DFT results

formula, symmetry, theory, remark, enthalpy of mixing ΔH_mix from the Imma end members CdZnGeS4 and CdZnSiS4 [meV per atom]
Cd2Zn2SiGeS8, #12, PBEsol, doubtful: it includes the strain energy of another functional's geometry, -0.047